Computed values

bond-switch-generated a-SiO₂ of normal density, one CH4 molecule, site of lowest insertion energy in one supercell, nearest atom of the unperturbed glass 3.2 Å from its center, tightest contact H–O 2.65 Å, thermal motion neglected | r2SCAN+rVV10 (remark: the glass is a bond-switching model) | highest harmonic frequency of the guest (host atoms fixed): 3140 cm-1 | 2nd highest harmonic frequency of the guest (host atoms fixed): 3130 cm-1 | rigid-host harmonic frequency ω of guest mode 3 (in descending order of frequency): 3120 cm-1 | 4th highest harmonic eigenfrequency of the guest with the glass immobilised: 3010 cm-1 | 5th highest harmonic eigenfrequency of the guest with the glass immobilised: 1540 cm-1 | 6th highest harmonic eigenfrequency of the guest with the glass immobilised: 1540 cm-1
amorphous 1:1:2 indium-gallium-zinc oxide, In atom (bonded to 4 O; 3.56 Å from the defect) at interstitial H (charge +1; as a hydroxyl; nearest metals Zn at 2.3 Å, In at 2.5 Å, Zn at 2.6 Å, In at 2.7 Å and Zn at 3.2 Å) | LAK on r2SCAN geometries (remark: such values missed their lab check, which had only other elements; a learned potential made the glass) | C_Q (e²qQ/h) of ¹¹⁵In: -348 MHz
hydroxylated ZrO₂(-111) in the monoclinic phase, with 4.5 bridging OH/nm², tetrakis(dimethylamido)zirconium adsorbed on a full inhibitor layer of (dimethylamino)trimethylsilane (bound by SiMe3(NMe2) + H* → SiC3H9* + C2H7N; 3.0 per nm²), 1.33 nm² supercell, gas pressure 10 Pa | transition-state theory on r2SCAN+rVV10 (remark: not checked against measurements; with estimated vibrations) | log10 θ_mol,eq (fractional, non-reactive) at 250 °C: -9.0
SnO2 (P42/mnm) with Ge on 6.25% of the Sn sites (1.7×10²¹ cm⁻³), periodic array of neutral dopants, at the undoped r2SCAN lattice, no spin-orbit coupling | DFT-r2SCAN (remark: not checked against measurements) | ΔE_V on doping (host-core aligned): 0.079 eV | Bloch character retained by the valence band edge: 97 % | Ge character at the top of the valence band: 0.0 % | ΔE_CBM (doped minus undoped, host cores aligned): -0.121 eV | band-unfolding weight of the CBM state: 99 % | fraction of the conduction band edge state on germanium: 4.5 %